Simulation summary

## monoclinic indium(III) chloride (InCl₃) in C2/m, #12
optB86b-vdW results
mass density: 3.44 g/cc
measured: density 3.46 g/cm³ (298 K)

## InPoBr in Pmmn
DFT (r2SCAN) results
mass density: 6.37 g/cc
energy above the lowest-energy combination of other phases: 140 meV/atom
cohesive energy of the solid: 2.48 eV per atom
total density of states (TDOS) at EF: 0.08 per eV per atom

## monoclinic zirconium(IV) chloride (ZrCl₄) in C2/m, #12
r2SCAN+rVV10 results
mass density: 3.01 g/cc
energy above the lowest-energy combination of other phases: 16 meV/atom
cohesive energy of the solid: 4.39 eV per atom
measured: ZrCl4 (P2/c): cohesive energy 4.28 eV per atom (heats of formation); ZrCl4 (monoclinic, P2/c): density 2.803 g/cm³ (288 K)

## tetragonal PtThTe in I4/mmm, #139
DFT (r2SCAN) results
mass density: 11.64 g/cc
energy above the lowest-energy combination of other phases: 113 meV/atom
cohesive energy of the solid: 5.89 eV per atom
total density of states (TDOS) at EF: 0.30 per eV per atom